Formula & System & Method & Widest angle at chromium between Cr–Cl and Cr–O bonds [degrees] \\
\hline
gaseous CrOCl4 & name: tetrachlorooxochromium & ωB97X-D3(BJ) & 108 \\